Simulation summary

- bare amorphous InGaZnO4, surface O atom (bonded to 2 Ga, and to Zn of the adsorbate; 0.3 Å below the adsorbate-free surface's top heavy atom) beside intact adsorbed ZnMe2, coverage 0.86 per nm²: r²SCAN+rVV10 (remark: one small patch, and a learned potential made the glass; at best metastable, as a reacted form is lower) shortest O–Ga bond length 1.87 Å, O-Ga bond length (max) 1.88 Å, substrate–adsorbate bond distance d(O–Zn) 2.08 Å
- hydroxylated (010) face of beta-Ga2O3 bearing 5.8 terminal and 5.8 bridging OH groups per square nanometer, surface O atom (bonded to 2 Ga, and to Ga of the adsorbate; 1.7 Å below the adsorbate-free surface's top heavy atom; one of 2 alike) beside the adsorbed product of the step (O)2GaEt* + H2O → (O)2Ga(OH)* + C2H6 (earlier: GaEt3 binds at O-H and loses Et as C2H6, then the grafted group loses Et as C2H6 to another O-H), 0.73 nm⁻² coverage: r²SCAN+rVV10 (remark: the product may have lower forms) shortest O–Ga bond length 1.85 Å, O-Ga bond length (max) 1.92 Å, substrate–adsorbate bond distance d(O–Ga) 1.94 Å